DFT results

At the LAK on r2SCAN geometries level, an O atom (bonded to 3 Ga; 2.62 Å from the defect) at interstitial H (charge +1; as a hydroxyl; nearest metals Ga at 2.3 Å, Ga at 2.4 Å, Zn at 2.4 Å, Ga at 2.7 Å and Ga at 2.8 Å) in amorphous ternary oxide containing gallium and zinc in a mole ratio of 5 to 1 (remark: such values missed their lab check; a learned potential made the glass) shows a ¹⁷O quadrupolar coupling constant C_Q of 4.08 MHz.